[DFT-PBEsol] Cu [Fm3̄m], solute W on the (111) surface, tungsten adatom at a terrace site, coverage of one atom per 7.6 Å of step, on unreconstructed vicinal (332) with terraces of width 11.7 Å and close-packed B steps exposing triangular microfacets: height h above the ideal (unrelaxed) terrace = 1.75 Å, shortest W-Cu interatomic distance = 2.36 Å
[DFT-PBEsol] Ru [P63/mmc], solute Si on the (0001) surface, unreconstructed, with the A step (close-packed, with a square microfacet), on the vicinal (01-19) surface with terraces 10.5 Å wide on average, between A and B steps in turn, one Si per 8.1 Å of step, with Si as an adatom on the terrace, in an hcp hollow: height h above the ideal (unrelaxed) terrace = 1.65 Å, shortest Si-Ru interatomic distance = 2.35 Å